Crystal & System & Theory & Remark & Adsorption energy (negative if bound) [eV] \\
\hline
adsorbed AlBr3 on hydroxylated alpha-Al2O3(0001), 15.3 bridging OH/nm² & associative (non-dissociative) adsorption at 0.73 nm⁻² & ωB97M-V//r2SCAN+rVV10 & not checked against measurements; counts from the monomer, though the vapour can be largely dimers & -3.01 \\